{"formula": "Cs2PbGeBr6", "sg": "Fm-3m", "xc": "WC", "remark": "doubtful: it includes the strain energy of another functional's geometry", "formation energy [eV/atom]": -1.32}
{"formula": "As2S3", "case": "sheet", "xc": "PET-OMAD-S+D3(BJ) (machine-learned potential)", "formation energy [eV/atom]": -0.11}
{"formula": "PbSiCSn", "sg": "P3m1", "xc": "LDA", "remark": "doubtful: it includes the strain energy of another functional's geometry", "formation energy [eV/atom]": 0.55}
{"formula": "Al3B5N8", "sg": "Pmm2", "xc": "PET-OMat-S (machine-learned potential)", "remark": "doubtful: it includes the strain energy of another functional's geometry", "formation energy [eV/atom]": -0.89}
{"formula": "WVSi4", "sg": "I4_1/amd", "xc": "r2SCAN", "formation energy [eV/atom]": -0.36}
{"formula": "Zr3HfTi4Si8", "sg": "Pmm2", "xc": "PBE", "formation energy [eV/atom]": -0.51}
{"formula": "TaTiSi2", "sg": "P2_1/m", "xc": "MACE-MPA-0 (machine-learned potential)", "formation energy [eV/atom]": -0.63}
{"formula": "RbLaAl2Ge2", "sg": "Pmm2", "xc": "PBEsol", "formation energy [eV/atom]": -0.30}
{"formula": "W2Ti2Si3Ge", "sg": "Pmm2", "xc": "PBE", "remark": "doubtful: it includes the strain energy of another functional's geometry", "formation energy [eV/atom]": -0.24}
{"formula": "Au2Br3", "sg": "R-3c", "xc": "PET-OMat-S (machine-learned potential)", "formation energy [eV/atom]": -0.10}
{"formula": "HfZrTi2Si4", "sg": "Pm", "xc": "r2SCAN", "remark": "doubtful: it includes the strain energy of another functional's geometry", "formation energy [eV/atom]": -0.83}
{"formula": "Mg3SiO5", "sg": "R3m", "xc": "SevenNet-l3i5 (machine-learned potential)", "formation energy [eV/atom]": -2.61}
{"formula": "SrAl2ZrO6", "sg": "I-42m", "xc": "SevenNet-l3i5 (machine-learned potential)", "formation energy [eV/atom]": -2.98}
{"formula": "Ti5C2N3", "sg": "R-3m", "xc": "PBEsol", "formation energy [eV/atom]": -1.57}
{"formula": "Be3InPAs2", "sg": "P-6m2", "xc": "r2SCAN", "formation energy [eV/atom]": -0.08}
{"formula": "Li4Au2GePb", "sg": "R3m", "xc": "PBEsol", "formation energy [eV/atom]": -0.44}